First-principles data

- LaPd (space group Pnma), Zr substituting for La, 6.25% Zr: HSE06 hybrid DFT density of states within about 0.4 eV of the Fermi level 0.597 states/eV per atom
- La<sub>2</sub>GaAl<sub>5</sub> (space group Amm2, orthorhombic), substitutional lead impurity at the gallium site, on 1 of 4 sublattice sites: AM05 density of states within about 0.4 eV of the Fermi level 0.334 states/eV per atom
- fluorite-type PtAl<sub>2</sub>, substitutional zinc impurity at the platinum site, 12.5% Zn-doped: GGA-PBEsol density of states within about 0.4 eV of the Fermi level 0.370 states/eV per atom
- V3Ru5 (space group Pbam), Mo substituting for V (8-fold site), 1 in 12: HISS density of states within about 0.4 eV of the Fermi level 0.263 states/eV per atom
- ZrNi<sub>2</sub>Si<sub>2</sub> (space group I4/mmm, tetragonal), substitutional iron impurity at the silicon site, on 1 of 10 sublattice sites: GGA-PBEsol density of states within about 0.4 eV of the Fermi level 0.667 states/eV per atom, spin polarisation near the Fermi level -0.02 %, net spin moment of the cell 1.196 μB, largest spin moment on one atom 1.332 μB
- Zr<sub>4</sub>Ga<sub>2</sub>Se<sub>3</sub>S<sub>5</sub> (space group Cm, monoclinic): r2SCAN meta-GGA density of states within about 0.4 eV of the Fermi level 0.320 states/eV per atom
- NbW<sub>3</sub> (space group Immm, orthorhombic): GGA-PBEsol density of states within about 0.4 eV of the Fermi level 0.415 states/eV per atom, shear modulus (Hill average) 130.2 GPa, Young's modulus (Hill average) 339.4 GPa, highest zone-centre vibration of the computed cell 262.3 cm⁻¹, Poisson's ratio (Hill average) 0.303, longitudinal speed of sound in a polycrystal 5.257 km/s
- Ti5Nb3C2N6 (space group Pm), neutral Nb vacancy (next to 1 C and 5 N), 32-atom cell: AM05 density of states within about 0.4 eV of the Fermi level 0.371 states/eV per atom
- MgMoRh<sub>2</sub> (space group P4/mmm, tetragonal), substitutional calcium impurity at the magnesium site, on 1 of 8 sublattice sites: r2SCAN meta-GGA density of states within about 0.4 eV of the Fermi level 0.649 states/eV per atom
- MgAuIn (space group F-43m, cubic), substitutional cadmium impurity at the indium site, on 1 of 16 sublattice sites: GGA-PBEsol (remark: doubtful) density of states within about 0.4 eV of the Fermi level 0.427 states/eV per atom
- La<sub>6</sub>Al<sub>2</sub>O (space group Fm-3m, cubic), neutral aluminum-on-lanthanum antisite, 36-atom supercell: HSE06 hybrid DFT density of states within about 0.4 eV of the Fermi level 0.704 states/eV per atom
- HfZr<sub>5</sub>N<sub>5</sub> (space group P-1, triclinic), substitutional tin impurity at the zirconium site (site 3 of 3), on 1 of 15 sublattice sites: TM density of states within about 0.4 eV of the Fermi level 0.386 states/eV per atom
- HfGa2-type TiAl<sub>2</sub>, substitutional niobium impurity at the aluminum site (next to 8 Al and 4 Ti), on 1 of 16 sublattice sites: BEEF-vdW density of states within about 0.4 eV of the Fermi level 0.530 states/eV per atom
- ScRh<sub>2</sub>NiB (space group P4/mmm, tetragonal), neutral scandium vacancy, 30-atom supercell: HSE06 hybrid DFT density of states within about 0.4 eV of the Fermi level 0.480 states/eV per atom
- Hf3ZrC2N2 (space group R3m), neutral Hf vacancy (site 3 of 3), 32-atom cell: HSE06 hybrid DFT density of states within about 0.4 eV of the Fermi level 0.140 states/eV per atom
- LaIr<sub>2</sub>Al<sub>3</sub> (space group Cmcm, orthorhombic): HSE12 density of states within about 0.4 eV of the Fermi level 0.350 states/eV per atom
- W<sub>4</sub>Cr<sub>5</sub> (space group I4/mmm, tetragonal), neutral chromium vacancy (14-fold site), 27-atom supercell: HSE06 hybrid DFT density of states within about 0.4 eV of the Fermi level 0.459 states/eV per atom
- La<sub>2</sub>VIr<sub>4</sub>Si<sub>3</sub> (space group P-4m2, tetragonal), substitutional gallium impurity at the silicon site (5-fold site), on 1 of 9 sublattice sites: HSE06 hybrid DFT density of states within about 0.4 eV of the Fermi level 0.410 states/eV per atom, spin polarisation near the Fermi level -8.37 %, net spin moment of the cell 5.168 μB, largest spin moment on one atom 1.558 μB
- CuNiAl<sub>3</sub> (space group Cmcm, orthorhombic): r2SCAN+rVV10 density of states within about 0.4 eV of the Fermi level 0.366 states/eV per atom
- Pd<sub>3</sub>In (space group Pm-3m, cubic), substitutional beryllium impurity at the indium site, on 1 of 8 sublattice sites: r2SCAN+SOC density of states within about 0.4 eV of the Fermi level 0.728 states/eV per atom
- La<sub>2</sub>GaAl<sub>7</sub> (space group P-4m2, tetragonal), substitutional thallium impurity at the aluminum site (site 3 of 5), 2.86% Tl-doped: GGA-PBEsol density of states within about 0.4 eV of the Fermi level 0.479 states/eV per atom
- Ti3Ta3Si4 (space group C2): SG4 density of states within about 0.4 eV of the Fermi level 0.379 states/eV per atom
- Mn<sub>2</sub>CoGa (space group F-43m, cubic): HSE06 hybrid DFT density of states within about 0.4 eV of the Fermi level 0.540 states/eV per atom, spin polarisation near the Fermi level -56.87 %, largest spin moment on one atom 4.226 μB
- Hf<sub>2</sub>Nb<sub>2</sub>VC<sub>5</sub> (space group R-3m, rhombohedral): HSE06 hybrid DFT density of states within about 0.4 eV of the Fermi level 0.234 states/eV per atom
- Sr<sub>2</sub>Cu<sub>6</sub>As<sub>5</sub> (space group I4/mmm, tetragonal): rev-vdW-DF2 density of states within about 0.4 eV of the Fermi level 0.313 states/eV per atom
- Ni<sub>3</sub>RuCo<sub>4</sub>Si<sub>3</sub>Ge (space group Pm, monoclinic): HSE06 hybrid DFT density of states within about 0.4 eV of the Fermi level 0.265 states/eV per atom, spin polarisation near the Fermi level -5.97 %, largest spin moment on one atom 1.908 μB
- LaAg<sub>8</sub>Zn<sub>4</sub> (space group C2/m, monoclinic), neutral silver-on-zinc antisite, 26-atom supercell: HISS density of states within about 0.4 eV of the Fermi level 0.328 states/eV per atom
- Ca<sub>2</sub>Pd<sub>9</sub>Bi (space group P4/mmm, tetragonal), substitutional platinum impurity at the palladium site (site 1 of 4), on 1 of 18 sublattice sites: MS-B86bl density of states within about 0.4 eV of the Fermi level 0.710 states/eV per atom
- HfSTe (space group P-3m1): r2SCAN+D3(BJ) (remark: doubtful) density of states within about 0.4 eV of the Fermi level 0.234 states/eV per atom
- B20 PtAl (space group P213), Ta substituting for Pt, 1 in 32: r2SCAN meta-GGA density of states within about 0.4 eV of the Fermi level 0.216 states/eV per atom
- BaMnP (space group P4/nmm, tetragonal), substitutional arsenic impurity at the phosphorus site, on 1 of 8 sublattice sites: HISS (remark: doubtful: it relaxed to a cell whose proportions differ from the given one's by over 8%) density of states within about 0.4 eV of the Fermi level 0.299 states/eV per atom, spin polarisation near the Fermi level -33.98 %, net spin moment of the cell 32.49 μB, largest spin moment on one atom 4.418 μB
- La<sub>4</sub>InGe (space group P2<sub>1</sub>/m, monoclinic), neutral lanthanum vacancy (next to 2 Ge and 1 In), 24-atom supercell: HSE06 hybrid DFT density of states within about 0.4 eV of the Fermi level 0.813 states/eV per atom